| Formula | Space group | System | Method | Remark | Result |
|---|---|---|---|---|---|
| amorphous Ga-Zn oxide (Ga:Zn = 5:1) | - | Ga atom (bonded to 5 O; 3.34 Å from the defect) at an O vacancy holding one H (charge +1; as H on metal; the missing O was bonded to 3 Ga; nearest metals Ga at 1.6 Å, Ga at 2.0 Å, Ga at 3.0 Å, Ga at 3.1 Å and Zn at 3.3 Å) | DFT (r2SCAN) | not checked against measurements; a learned potential made the glass; includes a lasting rearrangement of the glass; without the cell's charged background, about 0.2 eV higher per unit of positive charge; with the core hole its sign may differ | initial-state Ga 1s binding-energy shift (relative to its element's mean in the defect-free film) 0.21 eV; initial-state Ga 1s binding-energy shift (relative to the same atom without the defect) 0.40 eV |
| near-interfacial V_O center in the SiO2 (amorphous)/β-Ga2O3(010) stack | - | 5.3 Å into β-Ga2O3 from interface 1, site bonded to 3 Ga | hybrid DFT (HSE06) | one site in one model | net spin moment (charge state +1) 1 μB; shortest distance across the vacancy, Ga-Ga (charge state +1) 3.26 Å; largest Hirshfeld spin of one atom, on Ga (charge state +1) 0.40 μB |
| elementary step Si3H8(ads) + Cl(ads) → SiH3SiH2SiH2(ads) + HCl(ads) on CoSi(100) (Co/Si termination) precovered with 8.5 Cl atoms/nm² | - | lateral cell area: 1.17 nm² | rev-vdW-DF2 | not checked against measurements; the surface itself rearranges; it may split as it lands; the layer rearranges into a higher form than its reference, and a lower one may exist | reaction energy (each species adsorbed separately) 0.24 eV |
| rutile SnO2 | P42/mnm | Si on Sn's site, net spin 1 μB at charge +1 and 0 μB at charge 0 | hybrid DFT (HSE06) | the carrier changes its orbital on the way; from an extrapolated curve; such barriers missed their lab check, and real ones can be far lower | Marcus capture barrier (electron capture at charge +1) 0.27 eV; classical capture barrier from the configuration-coordinate curves (hole capture at charge 0) 0.10 eV; Marcus capture barrier (hole capture at charge 0) 0.11 eV |
| non-crystalline In–Ga–Zn oxide with [In]:[Ga]:[Zn] = 3:2:1 | - | O atom (bonded to 3 In and 1 Zn; 2.95 Å from the defect) at an O vacancy holding one H (charge +1; as H on metal; the missing O was bonded to 1 Ga and 3 Zn; nearest metals Ga at 1.8 Å, Zn at 2.1 Å, Zn at 2.4 Å, Zn at 2.5 Å and In at 3.2 Å) | LAK on r²SCAN geometries | such values missed their lab check; a learned potential made the glass; the sign means little, as η is near 1 | quadrupole coupling C_Q of ¹⁷O 1.84 MHz |
| single Pd-for-Nb substitution 0.7 Å under the terminating Si plane of NbSi2(10-12) | - | - | BEEF-vdW on rescaled rev-vdW-DF2 geometries | the same calculation in rev-vdW-DF2 missed its lab check on pure metals | substitution energy (Pd taken from solid Pd, Nb returned to solid Nb) 0.33 eV; segregation energy (from the like site 4.1 Å deep, negative if this site is favored) -1.51 eV |
| orthorhombic intermetallic Cu3Al | No. 59 | C at a vacancy of Cu near Cu on Al's site, in the setting with a < b | DFT (r2SCAN) | another form has nearly the same energy | distance from the C defect atom to the nearest Cu site of the perfect lattice 1.65 Å |
| cubic intermetallic OsAl | No. 221 | vacancy-mediated migration of Re, Re substituting for Os together with an Os vacancy as the initial state, whose lowest-energy solute-vacancy complex places Re on an Al site | optB86b-vdW on r²SCAN geometries | not checked against measurements; an upper bound; activation energies built on it missed their lab check | migration barrier (in all three dimensions) 2.66 eV; top of the highest hop in which the guest moves (above the lowest guest-vacancy pair) 2.06 eV |
| first transition state in the aqueous cleavage of the Si-N bond of Si(SiH3)(NH2)2-NHSiH3 (a cluster model of silicon-rich nitride) by HF with H3O⁺ | - | 3 further explicit waters, etchant at 1 mol/L, its parts already together, associative path; at this point: Si-O forms | B3LYP-D4/C-PCM | - | Si-N distance (bond to the leaving group) 1.697 Å; magnitude of the imaginary frequency 54 cm-1; Si-O distance (forming bond) 2.476 Å; angle between the forming bond and the bond to the leaving group 84 degrees |
| originally adsorbate-free Si(111) in the (2×2) adatom/rest-atom reconstruction, with 7.8 F nm⁻² added by adsorption | - | reaction F(g) → F(surface), A = 1.53 nm² per surface cell | rev-vdW-DF2//r²SCAN+rVV10 | r2SCAN+rVV10 missed its lab check on metals; a rebuilt layer, which a real surface needn't reach | mean reaction energy (from zero up to this coverage) -5.65 eV |
| triclinic ordered GeSe0.25S0.75 | No. 2 | P at an interstitial site, alloy with an ordered atomic arrangement | r²SCAN+rVV10 with HSE06 band edges | a lower state may be missing | zero phonon line (electron capture at charge +1) 1.34 eV; relaxation energy (electron capture at charge +1) 1.09 eV |
| initially bare Au(100), after adsorbing 5.9 F per nm² | - | reaction F(g) → F(surface), 1.34 nm² cell | r²SCAN+rVV10 | this method missed its lab check | mean reaction energy (from zero up to this coverage) -2.98 eV |